- Si2N2O, Ti migration by the interstitial mechanism, orthorhombic, charge +2, unpaired electrons: 2: HSE06 (remark: this method missed its lab check) migration barrier along [0 0 1] 0.87 eV
- ordered Zr0.25Ti0.75N (space group Pm-3m), N diffusion via vacancies, path: the easiest: r2SCAN on a learned potential's paths migration energy ΔEm 2.68 eV
- zircon-type hafnium orthosilicate (space group I41/amd), diffusion of interstitial Mg, +2 charge state: r2SCAN migration barrier along [0 0 1] 0.35 eV, Em (3D, upper bound) 2.18 eV
- bixbyite yttria, diffusion of interstitial Li, +1 charge state: RPA+ on HSE06's orbitals (remark: this method missed its lab check) activation energy for 3D migration 0.81 eV
- zincblende gallium(III) phosphide, diffusion of interstitial Br, +1 charge state: CCSD(T) embedded in RPA+ (remark: The region's orbitals weren't clearly set apart from the rest in both structures, so the two regions may not be alike; not checked against measurements) activation energy for 3D migration 1.08 eV
- tetragonal STO, diffusion of the S_{O}-V_{O} complex, +2 charge state: HSE06 (remark: this method missed its lab check) activation energy for 3D migration 0.87 eV
- tetragonal stannous oxide (space group P4/nmm), diffusion of interstitial Mg, +2 charge state: r2SCAN (remark: r2SCAN's barrier changed by +0.50 eV from the smaller supercell to the larger, so it may not be converged in the cell's size) migration barrier for 3D diffusion 1.26 eV
- zincblende boron nitride (space group F-43m), diffusion of interstitial In, +3 charge state: r2SCAN (remark: In r2SCAN a form with the displaced host atom further from the guest, or the host further rearranged, lies up to 0.3 eV below the lowest compact form) migration barrier for 3D diffusion 4.78 eV
- SrBi2O6 (space group P-31m), diffusion of interstitial Sr, ion charge: 2, path: the easiest: HSE06 on a learned potential's paths migration energy ΔEm 0.97 eV
- β-gallium(III) oxide (space group C2/m), diffusion of interstitial Sn, +4 charge state: r2SCAN (remark: r2SCAN's barrier changed by +0.36 eV from the smaller supercell to the larger, so it may not be converged in the cell's size; In r2SCAN a form with the displaced host atom further from the guest, or the host further rearranged, lies up to 0.5 eV below the lowest compact form) migration barrier along [0 0 1] 1.11 eV, upper limit of the migration energy within the (1 0 0) plane 2.13 eV, Em (3D, upper bound) 2.27 eV
- rocksalt magnesia, diffusion of interstitial As, -1 charge state: RPA+ on HSE06's orbitals (remark: this method missed its lab check) activation energy for 3D migration 1.03 eV
- θ-aluminum oxide (space group C2/m), diffusion of the Be_{Al}-V_{Al} complex, -4 charge state: HSE06 (remark: The guest and the vacancy have formal charges of one sign, so they may repel, and be kept together only by the definition) migration barrier along [0 1 0] 2.30 eV, energy of the highest-lying transition state in which the impurity atom moves 1.87 eV